1. Sn7Ge7Si2 (space group P3m1): r²SCAN length of lattice vector a 4.267 Å, c-axis lattice parameter 28.02 Å
2. Mg2Sc2Ir4B (space group I4/mmm), N on the B site (N_{B}), 1 out of 4: r²SCAN length of lattice vector a 6.009 Å, c-axis lattice parameter 7.510 Å, avg. dopant–NN distance (6 neighbors) 2.082 Å, lattice volume change on a per-atom basis -0.635 %
3. Nb2GaC MAX phase (space group P63/mmc), Sn substituting for Ga, 1 in 8: r²SCAN length of lattice vector a 3.148 Å, c-axis lattice parameter 13.63 Å, avg. dopant–NN distance (12 neighbors) 3.017 Å, lattice volume change on a per-atom basis 1.175 %
4. CuCr2Te4 (space group I41/amd), Fe substituting for Cu, 1 in 4: r²SCAN length of lattice vector a 7.959 Å, c-axis lattice parameter 11.24 Å, avg. dopant–NN distance (4 neighbors) 2.586 Å, lattice volume change on a per-atom basis 1.272 %
5. NiB2VO6 (space group R-3), Cr substituting for Ni, 1 in 4: PBEsol (remark: not the ground state) length of lattice vector a 4.574 Å, c-axis lattice parameter 14.18 Å, avg. dopant–NN distance (6 neighbors) 1.994 Å, lattice volume change on a per-atom basis 0.348 %
6. PdSe2 (space group Pa-3), Na on the Pd site (Na_{Pd}), 1 out of 8: r²SCAN length of lattice vector a 6.298 Å, avg. dopant–NN distance (6 neighbors) 2.842 Å, lattice volume change on a per-atom basis 2.977 %
7. MgTi4S8 (space group R-3m), N substituting for S (3-fold site), 1 in 32: r²SCAN length of lattice vector a 6.833 Å, c-axis lattice parameter 18.49 Å, avg. dopant–NN distance (3 neighbors) 1.921 Å, lattice volume change on a per-atom basis -0.320 %
8. In5AlP4As2 (space group Pm): r²SCAN length of lattice vector a 5.896 Å, b 4.174 Å, c-axis lattice parameter 12.51 Å
9. Ba5Sr4Ca4 (space group P-1): r²SCAN length of lattice vector a 4.983 Å, b 12.28 Å, c-axis lattice parameter 12.28 Å
10. HfCuAl5 (space group P4/mmm): r²SCAN length of lattice vector a 4.151 Å, c-axis lattice parameter 6.670 Å
11. rhombohedral CrCl3, Cd on the Cr site (Cd_{Cr}), 1 out of 8: r²SCAN+rVV10 length of lattice vector a 6.023 Å, c-axis lattice parameter 17.08 Å, avg. dopant–NN distance (6 neighbors) 2.585 Å, lattice volume change on a per-atom basis 2.064 %
12. NbNi2 (space group Fd-3m): r²SCAN length of lattice vector a 6.732 Å